First-principles data

[r2SCAN+D3(BJ)] CsMgAgO2 (space group Cmme): E_f = -1.6 eV atom⁻¹
[TPSS] CaPdSiN (space group P4/nmm): E_f = -1.0 eV atom⁻¹
[PET-OMAD-S (machine-learned potential)] LiAgS (space group F-43m): E_f = -0.7 eV atom⁻¹
[DFT-r2SCAN] Mg2C3 (space group C2/m): E_f = 0.0 eV atom⁻¹; vs measured: Mg2C3 (Pnnm): formation enthalpy 80 kJ/mol (298 K)
[DFT-r2SCAN] FeNiZn2 (space group P4/mmm): E_f = -0.1 eV atom⁻¹
[PBEsol+D3(BJ)] GaPSiS (space group P3m1): E_f = -0.4 eV atom⁻¹
[DFT-PBEsol] SrAgZn2Si2 (space group P-3m1): E_f = -0.2 eV atom⁻¹
[DFT-r2SCAN] Ca2Sn2SiP (space group P4mm): E_f = -0.5 eV atom⁻¹
[TM] Y2Au2Ga (space group Cmmm) (remark: doubtful: it includes the strain energy of another functional's geometry): E_f = -0.7 eV atom⁻¹
[rVV10] ZrSn2S3Se3 (space group P3m1): E_f = -0.8 eV atom⁻¹
[r2SCAN+rVV10] HfIrCu (space group Cmcm): E_f = -0.7 eV atom⁻¹
[DFT-PBEsol] MgCdZnSe2S (space group P1): E_f = -0.9 eV atom⁻¹